First-principles data

Formula, Space group, System, Method, Result
SbPO5, "C2/c, no. 15", +3.6% [010]/[100] shear strain, HSE06@PBE, calculated bandgap energy 4.9 eV
Nb2WMo2, R-3m, -, PET-OMAD-S (machine-learned potential), volume 16 Å³ per atom
In4S3Se3, "R32, no. 155", -3.6% (10-10) biaxial strain, PET-MAD-S 1.6 (machine-learned potential), wavenumber of the lowest-lying optical phonon at the Brillouin zone centre (negative if imaginary) 50.23 cm-1
Zr3HfO8, C2/c, -, PBEsol, ΔEf -3.6 eV per atom
AlB3N2As2, Pmm2, at 4 GPa, rev-vdW-DF2, CBM effective mass 0.42 mₑ
Ba3Al2Si2, "Immm, no. 71", +1% (010) biaxial strain, PBEsol, largest Si–ligand distance in the first coordination shell 2.542 Å; relative change in the (010) interplanar spacing -0.618 %
Na2AgInP2, "P-4m2, no. 115", -, PBE, a-axis lattice constant 4.273 Å; unit-cell parameter c 7.174 Å; density ρ 4.192 g cm⁻³; average nearest-neighbour interatomic distance 2.786 Å
TaBaSe2, "P-6m2, no. 187", -, PBEsol, "near-Fermi-level density of states (DOS, window half-width ≈ 0.2 eV) 0.495 states/eV per atom; mean Fermi velocity ⟨vF⟩ 4.751 10⁵ m/s; free-carrier plasma energy averaged over all directions 4.051 eV; unscreened plasma energy in the basal plane 4.853 eV; direction-averaged resistivity scaling figure of merit (ρ0λ) 19.78 10⁻¹⁶ Ω m²; product of resistivity and electron mean free path in the ab plane 14.43 10⁻¹⁶ Ω m²"
HgSTe4, "Pmmn, no. 59", -, r2SCAN, density ρ 6.223 g cm⁻³; average nearest-neighbour interatomic distance 2.747 Å; a-axis lattice constant 6.104 Å; b lattice parameter 8.666 Å; unit-cell parameter c 7.496 Å; mean radius of the first coordination shell around the tellurium site 2.743 Å
SiZr2TiO8, P-4m2, -, r2SCAN, calculated smallest valence-to-conduction band gap at the same k-point 2.596 eV
La2LuAlO6, C2/m, -, HSE06@PBE, calculated bandgap energy 5.9 eV
Sr3VSbBi2, "Cmce, no. 64", -, PBE, a-axis lattice constant 20.72 Å; b lattice parameter 7.061 Å; unit-cell parameter c 13.84 Å
Ru2IrAg, "Pmm2, no. 25", +0.5% (001) biaxial strain, PBEsol, largest Ru–ligand distance in the first coordination shell 2.971 Å; relative change in the (001) interplanar spacing -0.479 %
HgZnTe2, "R3m, no. 160", +2.4% (11-20) biaxial strain, MACE-MPA-0 (machine-learned potential), volume 34 Å³ per atom
Gd2Cu5Zn2, "R-3m, no. 166", -, PBE+U, magnetic moment per atom 1.7 μB/atom
Sr2MgB2Se6, "C2/m, no. 12", -, PBEsol, volume 24 Å³ per atom